amorphous GaZnO_x (Ga/Zn = 1/5), Zn atom (bonded to 4 O; 2.25 Å from the defect) at interstitial H (charge -1; as a hydroxyl; nearest metals Zn at 2.2 Å, Ga at 2.3 Å, Zn at 2.5 Å, Zn at 2.6 Å and Zn at 2.7 Å)
functional: r²SCAN
remark: such values missed their lab check; a learned potential made the glass; metals trap two of the electrons, and in HSE06 such forms are almost never as stable as charge +1; includes a lasting rearrangement of the glass
⁶⁷Zn C_Q: -13.2 MHz
quadrupolar asymmetry parameter η_Q: 0.86

hcp calcium, single-crystalline, (10-11) top surface, I ∥ [-12-10], specularity parameter p = 0 at all surfaces
functional: r2SCAN + a Boltzmann size-effect model
295 K resistivity of a 5 nm-thick film: 27.3 μΩ cm
295 K resistivity of a 10 nm-thick film: 18.7 μΩ cm
295 K resistivity of a 20 nm-thick film: 13.8 μΩ cm

isolated neutral Zn–Hf diatomic system, most stable electronic state found within the spin-unrestricted approach
functional: scalar-relativistic CCSD(T)
remark: less sure, as one determinant describes the pair poorly; unlike r2SCAN's
net number of unpaired spins at a separation of 1.8 Å: 2
net number of unpaired spins at a separation of 2 Å: 2

CH2C(CH2)NH(a) → CH2C(CH2)N(a) + H(a) on the Al-terminated (001) face of θ-CuAl2
functional: r2SCAN+rVV10//rev-vdW-DF2
remark: the same calculation in rev-vdW-DF2 missed its lab check; the surface itself rearranges
barrier height from the adsorbed reactant to the transition state: 1.69 eV

SiF adsorbed on W(110)
functional: rev-vdW-DF2
remark: this method missed its lab check
E_f [HF(g)/SiH4(g)/H2(g) reference]: -2.79 eV

wet-etch reaction in which aqueous H2F3⁻ breaks the Si-Si bond of silicon modeled as a Si(OH)3-SiH3 cluster, plus 3 explicit H2O, etchant conc. 1 M, proceeding associatively
functional: LC-ωPBE-D3(BJ)/SMD//B3LYP-D4
remark: this method missed its lab check; the change with temperature is unreliable
log10 of the Eyring rate constant per bond (s⁻¹) at 80 °C and 1 M etchant: 0.1

orthorhombic dinickel silicide (Pnma), V_{Ni}, 4c nickel site, first neighbor a silicon atom 2.29 Å away
functional: PBEsol + defect scattering theory
remark: not checked against measurements
average residual resistivity per at.% over crystal directions, dilute limit: 9.82 μΩ cm per at.%

gaseous InHI2, name: hydridodiiodoindium
functional: CCSD(T)//ωB97X-D3(BJ)
remark: not checked against measurements; probably a little low, as the bonds to iodine come out too short
electron affinity (vertical): 0.66 eV
vertical electron detachment energy of the anion: 2.60 eV

formation of [InF3(OH)(H2O)2]⁻ from aqueous [InF3(H2O)4] with release of H2O and H⁺
functional: PBE0-D3(BJ)/SMD//B3LYP-D4 with no outer waters and a literature proton hydration energy
remark: the same calculation in ωB97M-V/SMD missed its lab check; the method's mean absolute error on like measurements is 4.1 log units
pKa value at 25 °C: 4.6

Ta(NH)Cl3* dissociation into TaCl3* + NH* on the nitrogen-terminated (10-11) surface of ε-TaN
functional: r2SCAN+rVV10//rev-vdW-DF2
remark: this method puts whole depositions too far uphill
reaction energy for separately adsorbed reactants and products: 0.00 eV

H-terminated Si0.5Ge0.5(100)-(2×1) (one H per dimer atom), Cl atom (bonded to Zr; one of 4 alike) of intact adsorbed ZrCl4, adsorption density 0.82 nm⁻²
functional: r2SCAN ΔSCF on r2SCAN+rVV10 geometries
remark: its lab check passed, but had no case like this; one random arrangement of the alloy
Cl 2p3/2 core-level binding energy (CLBE, from the surface's pre-adsorption vacuum level, aligned to one measured peak): 204.20 eV

MFM capacitor at V = 0 (film: Pca21 Hf0.5Zr0.5O2 (111), both electrodes: Ru (0001)), 6 cation planes thick, ordered alloy, hcp Ru strained to fit the film, abrupt single-domain model, polarization counted from cubic fluorite, with Ta in place of all the outermost cations and 1/2 O added for each outermost cation at its top interface, polarized toward the top interface, at the interface that the polarization points away from
functional: r2SCAN+rVV10
remark: not checked against measurements; the film became distorted at an interface
surface density of contacts between the film's Hf and the electrode's Ru: 15.5 per nm²
smallest interatomic separation between film-side Hf and electrode-side Ru: 2.99 Å
mean separation of film Hf and electrode Ru atoms in contact across the interface: 3.42 Å